{"compound": "Rb2Cu2HfTe4", "space_group": "C2/m", "method": "r²SCAN", "length of lattice vector a [angstrom]": 15.70, "unit cell dimension b [angstrom]": 4.217, "lattice constant c [angstrom]": 8.585, "ρ_calc [g/cc]": 6.099, "average nearest-neighbor distance [angstrom]": 2.890, "angle β between the conventional lattice vectors a and c [deg]": 109.1}
{"compound": "Co5 Pd1", "space_group": "P4/mmm", "method": "GGA-PBEsol", "length of lattice vector a [angstrom]": 2.538, "lattice constant c [angstrom]": 10.39, "ρ_calc [g/cc]": 9.947, "average nearest-neighbor distance [angstrom]": 2.442, "separation of the closest pair of atoms [angstrom]": 2.418}
{"compound": "Ca4IrO6", "space_group": "R-3c", "system": "C substituting for O, 1 in 24", "method": "r²SCAN", "length of lattice vector a [angstrom]": 9.314, "lattice constant c [angstrom]": 11.22, "mean distance between the dopant and the closest atom [angstrom]": 1.728, "atomic volume change ΔΩ/Ω0 [%]": 0.814}
{"compound": "CrRu2Zn", "space_group": "P4/mmm", "method": "GGA-PBEsol", "length of lattice vector a [angstrom]": 2.880, "lattice constant c [angstrom]": 6.171}